Relaxed structures from a DFT study of interstitial H near the interface of HfO2/SiO2 on Si(001)

They can include metastable forms and reference structures, such as a clean host or a free molecule. Learned potentials proposed many of the starting structures, and made any amorphous part.

A periodic cell (H9Hf66O260Si244, charge +1), relaxed in HSE06:
579
Lattice="10.8885 10.8885 0 -10.8885 10.8885 0 1.0762 -0.3654 37.9438" pbc="T T T"
O -8.029 13.61 0.145
O 2.863 13.611 0.148
O -2.559 8.109 0.203
O -2.561 18.996 0.203
Si -1.418 9.262 0.271
Si -6.852 14.733 0.292
Si 4.039 14.735 0.294
Si -1.42 20.15 0.27
Si 1.601 1.726 0.421
Si 2.011 7.049 0.382
Si -6.781 9.383 0.427
Si 4.108 9.384 0.429
Si 1.604 12.616 0.428
Si 2.009 17.938 0.382
Si -3.679 6.972 0.499
Si -3.679 17.858 0.501
Si -1.706 3.57 0.621
Si -3.376 12.683 0.586
Si 7.512 12.682 0.584
Si -1.705 14.46 0.624
Si 0.25 8.144 1.552
Si -8.056 10.938 1.621
Si 2.834 10.938 1.624
Si 0.248 19.033 1.552
Si 3.032 5.455 1.72
Si -5.249 8.191 1.746
Si 5.639 8.19 1.748
Si -2.402 10.9 1.718
Si 8.486 10.899 1.717
Si -5.213 13.665 1.664
Si 5.677 13.665 1.665
Si 3.031 16.345 1.72
Si -2.574 5.383 1.802
Si -2.573 16.272 1.805
Si 0.107 2.76 1.855
Si 0.108 13.649 1.859
Si -1.098 6.791 2.997
Si -9.357 9.533 2.998
Si 1.532 9.532 3
Si -3.851 9.568 3.047
Si 7.037 9.567 3.047
Si -6.615 12.263 2.979
Si 4.275 12.263 2.981
Si -1.098 17.68 2.998
Si 1.564 4.155 3.068
Si -6.542 6.798 3.124
Si 4.346 6.797 3.126
Si 1.564 15.045 3.07
Si -1.1 1.289 3.19
Si -3.96 4.107 3.158
Si -1.1 12.178 3.191
Si -3.962 14.995 3.158
Si -2.536 2.706 4.432
Si 0.216 5.485 4.438
Si -7.973 8.188 4.381
Si -2.48 8.162 4.368
Si 2.915 8.188 4.382
Si -5.256 10.913 4.381
Si 5.633 10.913 4.382
Si -7.957 13.624 4.375
Si -2.537 13.594 4.432
Si 2.932 13.625 4.376
Si 0.217 16.375 4.439
Si -2.48 19.05 4.369
Si -5.243 5.466 4.534
Si -10.629 10.834 4.493
Si 0.26 10.834 4.494
Si -5.243 16.353 4.535
Si -1.154 4.088 5.767
Si 4.254 4.079 5.798
Si -3.829 6.833 5.799
Si 1.57 6.843 5.774
Si -6.601 9.541 5.755
Si -1.15 9.495 5.79
Si 4.288 9.541 5.755
Si -9.28 12.257 5.782
Si -3.904 12.25 5.773
Si 1.609 12.258 5.783
Si 6.985 12.251 5.774
Si -1.154 14.977 5.767
Si 4.254 14.968 5.798
Si -3.829 17.722 5.799
Si 1.571 17.733 5.774
Si -1.15 20.384 5.79
Si 0.215 2.726 7.124
Si 2.912 5.47 7.128
Si -5.225 8.189 7.13
Si 5.663 8.189 7.13
Si -2.524 10.884 7.105
Si 8.365 10.885 7.105
Si -5.249 13.616 7.132
Si 0.215 13.615 7.124
Si 5.64 13.616 7.132
Si 2.913 16.359 7.128
Si -2.494 5.446 7.157
Si 0.209 8.156 7.157
Si -7.934 10.904 7.153
Si 2.954 10.904 7.153
Si -2.494 16.335 7.157
Si 0.209 19.045 7.158
Si -1.171 1.36 8.465
Si -3.888 4.081 8.488
Si 1.562 4.114 8.479
Si -6.592 6.809 8.481
Si -1.143 6.805 8.527
Si 4.295 6.808 8.48
Si -9.316 9.527 8.489
Si -3.86 9.546 8.491
Si 1.572 9.528 8.489
Si 7.029 9.546 8.491
Si -1.171 12.249 8.465
Si -6.573 12.266 8.514
Si 4.316 12.266 8.514
Si -3.887 14.969 8.488
Si 1.562 15.002 8.479
Si -1.143 17.694 8.527
Si 2.954 2.783 9.825
Si 5.649 5.445 9.849
Si -7.935 8.18 9.848
Si 2.953 8.18 9.847
Si 0.169 10.867 9.817
Si 11.058 10.867 9.817
Si -2.539 13.594 9.843
Si 8.349 13.595 9.843
Si 2.954 13.672 9.826
Si -5.24 5.445 9.851
Si 0.211 5.441 9.874
Si -2.521 8.177 9.866
Si 8.368 8.177 9.866
Si -5.193 10.911 9.858
Si 5.696 10.911 9.859
Si 0.213 16.33 9.874
Si 1.563 1.378 11.058
Si 1.562 12.267 11.059
Si -1.203 4.085 11.182
Si -3.901 6.818 11.205
Si 1.585 6.82 11.205
Si 6.988 6.817 11.204
Si -6.532 9.533 11.186
Si 4.356 9.532 11.185
Si -1.2 14.972 11.181
Si 1.586 17.708 11.206
Si 4.316 4.104 11.257
Si -1.183 9.538 11.252
Si 9.706 9.538 11.252
Si -3.861 12.245 11.274
Si 7.027 12.246 11.275
Si 4.316 14.993 11.259
Si 0.173 2.653 12.415
Si -7.92 10.973 12.387
Si 2.969 10.973 12.386
Si 0.175 13.542 12.418
Si -2.549 5.466 12.557
Si 2.965 5.515 12.591
Si -5.206 8.181 12.62
Si 0.219 8.173 12.564
Si 5.682 8.179 12.619
Si -5.213 13.617 12.642
Si 5.676 13.617 12.644
Si -2.548 16.354 12.553
Si 2.965 16.404 12.594
Si 0.22 19.061 12.564
Si -2.558 10.849 12.685
Si 8.33 10.848 12.684
Si 1.528 4.043 13.688
Si -9.221 9.604 13.727
Si 1.668 9.605 13.726
Si 1.53 14.93 13.694
Si -1.16 6.818 13.916
Si -6.611 12.203 13.914
Si -1.102 12.212 13.91
Si 4.278 12.201 13.914
Si 9.787 12.211 13.908
Si -1.16 17.705 13.913
Si -6.637 6.923 14.034
Si 4.252 6.92 14.033
Si -3.874 15.014 13.998
Si 7.013 15.014 14.003
Si -3.885 9.48 14.138
Si 7.003 9.478 14.137
Si 2.617 2.519 15.047
Si 0.043 5.179 15.047
Si 0.042 16.068 15.048
Si 0.562 0.186 15.143
Si 0.562 11.074 15.143
Si 2.619 13.404 15.052
Si -2.163 2.972 15.161
Si -7.609 8.778 15.201
Si 3.277 8.774 15.199
Si -5.792 10.404 15.215
Si 5.095 10.4 15.215
Si -2.166 13.862 15.163
Si -5.032 5.768 15.294
Si 5.857 5.764 15.291
Si 8.237 7.843 15.448
Si -2.651 7.846 15.453
O 1.562 1.395 15.589
O 1.562 12.282 15.593
O -1.05 4.085 15.653
O -1.051 14.973 15.654
O -3.828 6.765 15.759
O 7.059 6.764 15.757
H 0.827 5.8 16.137
H 0.824 16.692 16.137
O 3.036 3.335 16.389
O 3.046 14.213 16.397
O 0.315 10.248 16.543
O -2.735 13.1 16.493
O 8.164 13.094 16.493
O 0.317 21.14 16.546
H -5.515 10.829 16.617
H 5.373 10.827 16.616
O 5.132 5.38 16.699
O 2.491 8.651 16.669
O 5.126 16.282 16.704
O 2.497 19.548 16.673
O -1.986 8.103 16.947
O -1.981 18.988 16.939
Si 1.287 9.365 17.51
Si 1.289 20.256 17.513
Si 2.575 3.395 17.934
Si 2.58 14.28 17.939
O -4.432 14.416 17.935
O 6.459 14.422 17.911
O -0.855 5.932 17.986
Si -3.033 13.607 17.994
Si 7.855 13.61 17.989
O -0.854 16.817 17.986
O 1.056 3.994 18.073
Si 5.303 4.642 18.111
O 1.061 14.881 18.069
Si 5.307 15.533 18.108
Si -1.1 7.52 18.182
O 0.334 8.262 18.213
Si -1.098 18.407 18.176
O 0.338 19.146 18.207
O -1.681 3.495 18.482
O -1.675 14.376 18.479
O 3.811 4.22 18.614
Si -0.399 4.509 18.628
O -8.232 12.803 18.552
O 2.663 12.806 18.571
O 3.817 15.11 18.619
Si -0.396 15.393 18.625
O -8.927 10.268 18.68
O 1.969 10.269 18.668
O 7.478 12.386 18.949
O -3.401 12.376 18.951
O -4.949 5.57 19.285
O 5.924 5.578 19.283
Si -8.834 11.66 19.497
Si 2.06 11.651 19.502
O -1.866 7.753 19.629
O -1.867 18.649 19.618
O 0.551 1.275 19.876
O 0.556 12.15 19.884
O -4.223 10.074 19.968
O 6.659 10.085 19.97
O -0.194 4.745 20.205
Si -3.356 11.433 20.241
Si 7.526 11.444 20.241
O -0.188 15.625 20.203
O -1.767 11.136 20.462
O 9.115 11.152 20.465
Si -4.523 5.188 20.797
O -7.969 11.497 20.849
Si -4.529 16.082 20.793
O 2.923 11.469 20.852
Si -0.502 1.04 21.048
O -3.087 4.542 21.116
Si -0.502 11.919 21.051
O -3.087 15.434 21.088
Si -1.7 7.99 21.224
Si -1.707 18.881 21.214
Hf -4.907 8.793 21.273
Hf 5.981 8.8 21.277
O -5.63 15.057 21.432
O 5.252 15.057 21.427
O -4.542 6.653 21.513
O 6.346 6.663 21.501
O -0.555 8.954 21.641
O -3.83 12.095 21.63
O 7.049 12.115 21.624
O 3.203 16.656 21.629
O -0.57 19.855 21.635
O 3.232 5.776 21.672
Hf -1.181 4.47 21.817
Hf -1.193 15.357 21.804
O -0.859 2.421 21.898
O -6.756 8.232 21.853
O 4.142 8.245 21.904
O -0.863 13.304 21.894
O -3.059 8.546 22.038
O 7.826 8.553 22.026
O -1.58 6.581 22.085
O 2.807 14.029 22.116
Si 3.83 15.253 22.123
O -1.585 17.468 22.063
O 1.53 18.62 22.119
O 2.835 3.163 22.174
Si 3.871 4.385 22.191
O 1.545 7.722 22.16
O 0.169 0.296 22.327
O 0.157 11.175 22.336
Si 2.985 18.09 22.328
Si 3.003 7.201 22.379
O -5.472 10.246 22.57
O 5.408 10.265 22.569
Hf -7.766 11.94 22.755
Hf 3.121 11.931 22.754
O 0.382 4.813 23.149
Hf 0.691 9.249 23.138
O 0.37 15.707 23.137
Hf 0.686 20.143 23.12
Hf -3.327 6.642 23.32
O -8.294 9.97 23.271
O 2.589 9.976 23.293
Hf -3.329 17.526 23.312
Hf -4.316 11.732 23.515
Hf 6.562 11.747 23.506
O -6.004 12.82 23.57
O 4.871 12.838 23.567
O 1.584 1.83 23.728
O 1.578 12.715 23.722
O 3.831 4.61 23.847
O 3.803 15.471 23.788
O -4.43 15.903 23.828
Hf -0.452 1.557 23.943
O -4.417 5.028 23.889
Hf -0.466 12.439 23.941
O -2.048 15.757 23.944
O -2.042 4.863 23.953
O -5.057 7.587 24.042
O -2.495 12.874 24
O 8.399 12.864 24.002
O 3.31 18.088 24.007
O 3.333 7.218 24.051
O 5.868 7.611 24.053
Hf -6.461 9.2 24.11
Hf 4.442 9.196 24.117
Hf 1.84 3.838 24.176
Hf 1.806 14.72 24.16
O 0.557 18.732 24.648
Hf -0.465 6.034 24.723
O 0.547 7.838 24.668
O -0.264 10.626 24.746
O 10.637 10.629 24.733
Hf -0.486 16.935 24.716
O -2.212 7.42 24.819
O -2.181 18.333 24.776
O -4.672 10.147 24.894
O 6.215 10.173 24.889
Hf 4.925 16.778 24.897
Hf 5.032 5.922 24.993
Hf -3.398 14.502 25.012
Hf 7.496 14.481 25.013
O -7.182 11.219 25.072
O 3.71 11.241 25.082
O 0.11 3.075 25.261
O 0.105 13.959 25.252
O 1.359 16.383 25.443
O 1.368 5.492 25.452
O -4.319 12.556 25.529
O 6.557 12.595 25.52
Hf -6.358 13.077 25.7
Hf 4.521 13.085 25.705
O 2.711 3.013 25.895
O 2.71 13.929 25.88
O -5.311 14.894 25.929
Hf 2.151 7.325 26.012
O -7.2 8.772 26.007
O 3.702 8.784 26.018
O 5.581 14.947 25.973
Hf 2.122 18.221 26
O 6.685 6.281 26.337
O -4.379 6.469 26.416
O 3.744 6.031 26.509
O 8.605 9.776 26.516
O 3.746 16.951 26.49
O -1.071 6.044 26.622
O -2.273 9.788 26.573
O -1.106 16.908 26.6
Hf 6.828 10.658 26.744
H -4.873 7.206 26.829
Hf 8.296 7.587 26.777
Hf -2.473 7.652 26.828
Hf 10.52 10.446 26.788
Hf -0.338 10.47 26.807
Hf -4.088 10.671 26.754
O 1.456 0.785 26.866
O -2.914 3.829 26.9
O 1.284 9.139 26.876
Hf -7.876 10.473 26.907
Hf 3.027 10.478 26.911
O 1.469 11.685 26.867
O -2.909 14.653 26.908
O 1.27 20.024 26.868
O -0.968 1.476 27.046
O -0.948 12.372 27.058
Hf 0.94 2.723 27.163
Hf 0.936 13.626 27.16
O -6.183 11.775 27.343
O 4.69 11.802 27.353
O -4.419 8.817 27.554
O 6.487 8.859 27.57
Hf -4.377 15.82 27.902
Hf 6.482 15.751 27.97
O -0.922 18.838 28.022
O 1.948 6.915 28.068
O -0.89 7.966 28.051
O 1.921 17.803 28.054
O -0.51 3.935 28.203
O -3.627 12.043 28.184
O 7.255 12.058 28.17
O -0.502 14.825 28.196
O 2.24 3.796 28.322
O 2.245 14.705 28.309
Hf -2.016 13.41 28.39
Hf 8.873 13.406 28.384
Hf 3.38 5.478 28.498
O -2.864 6.204 28.508
O -5.978 14.581 28.475
O 4.9 14.571 28.532
Hf 3.358 16.393 28.492
O -2.864 17.075 28.544
Hf -0.929 5.864 28.78
O -5.667 6.421 28.826
O 5.216 6.415 28.85
Hf -0.931 16.767 28.75
O -8.114 9.722 28.873
O 2.803 9.71 28.87
O -0.236 10.343 28.883
O 10.616 10.345 28.868
Hf 0.875 8.53 28.992
Hf 0.822 19.418 28.978
Hf 5.583 12.721 29.235
Hf -5.29 12.789 29.212
O 0.914 1.886 29.362
Hf -5.116 8.373 29.436
Hf 5.755 8.352 29.398
O 0.931 12.788 29.362
O -3.587 14.371 29.416
O 7.312 14.4 29.411
O -5.482 10.491 29.66
O 5.401 10.528 29.685
O -7.159 12.406 29.89
O 3.707 12.398 29.9
O 0.192 6.956 30.115
O 0.179 17.844 30.109
Hf 2.355 2.984 30.211
Hf 2.367 13.893 30.198
O -1.609 12.775 30.269
O 9.257 12.78 30.261
O 2.892 5.115 30.377
O -3.489 8.239 30.383
O 7.365 8.231 30.379
O 2.888 16.035 30.369
Hf -7.293 10.383 30.529
Hf 3.584 10.376 30.549
Hf 0.017 11.401 30.592
Hf 10.894 11.385 30.586
O -1.333 4.675 30.758
O -1.335 15.548 30.758
O -6.479 8.497 30.909
O 4.416 8.508 30.908
O 0.961 9.375 30.89
O 0.906 20.266 30.882
O -5.028 13.388 31.247
O 5.868 13.381 31.249
Hf -2.952 14.146 31.411
Hf 7.94 14.143 31.421
O 1.946 0.863 31.6
O 1.944 11.748 31.62
O 1.068 3.7 31.672
O 1.079 14.593 31.665
Si 7.715 8.419 31.944
Si -0.293 4.517 31.979
Si -3.149 8.42 31.954
O 3.536 14.308 32.039
Si -0.294 15.397 31.974
O 3.52 3.398 32.058
O -3.817 4.932 32.089
O -3.811 15.822 32.094
O -1.688 7.859 32.19
Hf 0.303 7.884 32.157
O -1.712 18.746 32.184
Hf 0.276 18.768 32.151
O 2.419 7.226 32.268
O -3.404 9.962 32.334
O 7.475 9.963 32.327
O -0.996 10.992 32.275
O 9.882 11.002 32.274
O 2.406 18.121 32.271
Hf 2.537 5.201 32.472
Si -6.054 13.492 32.517
Si 4.836 13.501 32.516
Hf 2.529 16.096 32.469
O 0.371 5.831 32.619
O -3.057 12.605 32.629
O 7.828 12.607 32.638
O 0.365 16.717 32.612
O -7.685 9.854 32.696
O 3.218 9.855 32.717
O -4.356 7.599 32.758
O 6.515 7.6 32.765
Si -2.46 11.149 32.937
Si 8.418 11.145 32.938
O -6.639 12.012 32.869
O 4.243 12.028 32.878
O 4.74 5.964 32.953
Hf -6.832 7.973 32.989
Hf 4.074 7.969 32.984
Si -8.15 11.377 32.996
Si 2.741 11.376 33.012
O 4.743 16.867 32.955
O -1.115 3.613 33.081
Si 6.388 5.95 33.108
Si -4.497 5.955 33.105
O -1.099 14.491 33.085
O 0.304 8.728 33.942
O -5.455 14.196 33.855
O 5.43 14.206 33.855
O 0.288 19.614 33.937
O 1.917 0.793 34.31
O 1.918 11.678 34.326
O 2.452 5.22 34.425
O 2.451 16.115 34.422
O -3.69 5.848 34.513
O -3.697 16.737 34.518
O -2.607 10.972 34.555
O 8.271 10.966 34.556
Si -0.896 3.445 34.748
O 3.429 7.629 34.827
Si -0.894 14.335 34.751
O 3.417 18.525 34.831
O 0.627 2.889 35.085
O 0.629 13.78 35.095
O -1.621 7.465 35.248
O -1.631 18.355 35.25
O 3.49 2.526 35.33
O -1.252 4.915 35.296
O -2.09 13.404 35.26
O 3.489 13.421 35.335
O 8.799 13.399 35.256
O -1.254 15.806 35.294
Si -0.13 8.144 35.376
Si -5.773 13.676 35.386
Si 5.113 13.681 35.387
Si -0.14 19.032 35.373
Si 1.958 1.954 35.455
Si -2.398 6.066 35.489
Si 2.453 6.468 35.452
O -4.679 12.458 35.515
O 6.207 12.463 35.512
Si 1.959 12.844 35.465
Si -2.403 16.953 35.491
Si 2.444 17.359 35.453
Si -3.066 12.14 35.572
Si 7.818 12.139 35.571
O 0.945 6.992 35.722
O 0.935 17.879 35.718
O -0.078 9.217 36.618
O -5.451 14.676 36.629
O 5.439 14.679 36.631
O -0.083 20.105 36.616
O 1.872 1.257 36.91
O 2.869 5.903 36.913
O 1.874 12.147 36.919
O 2.861 16.793 36.913
O -3.024 6.004 36.98
O -3.025 16.887 36.984
O -2.732 11.69 37.072
O 8.152 11.69 37.071
H -0.16 3.622 37.228
H -5.061 9.589 37.157
H 5.828 9.591 37.16
H -0.16 14.514 37.232
O -6.789 7.888 37.896
O 4.1 7.889 37.898
